dissociation of [BF₃(OH)]⁻ into [BOF₃]²⁻ and H⁺ in water by PBE0-D3(BJ)/SMD//B3LYP-D4 with no outer waters and a literature proton hydration energy (remark: the same calculation in ωB97M-V/SMD missed its lab check; the method's mean absolute error on like measurements is 4.1 log units) => acid dissociation constant (pKa) at 25 °C 29.4
TaSi₂ [P6₂22], Cu diffusing by the vacancy mechanism, substituting for Ta, as a complex with a vacant Ta site by optB86b-vdW on r²SCAN geometries (remark: not checked against measurements) => binding energy of the solute–vacancy pair (positive values mean binding) 0.12 eV
non-crystalline In–Ga–Zn oxide with [In]:[Ga]:[Zn] = 5:1:3, O atom (bonded to 3 In; 3.00 Å from the defect) (the higher in coupling of 2 such) at an O vacancy (charge 0; the missing O was bonded to 3 In and 1 Zn; nearest metals Zn at 1.6 Å, In at 2.0 Å, In at 2.2 Å, In at 2.4 Å and In at 3.6 Å) by LAK on r²SCAN geometries (remark: such values missed their lab check; a learned potential made the glass; it may ionize in a larger cell) => ¹⁷O quadrupolar coupling constant C_Q 4.25 MHz
reaction Rh(C₂H₄)(g) + e⁻ → Rh⁺(g) + C₂H₄(g) + 2e⁻ by ωB97M-V//ωB97X-D3(BJ) (remark: not checked against measurements; an atom's spin-orbit lowering may be too small) => Eth (thermochemical, 0 K) 8.94 eV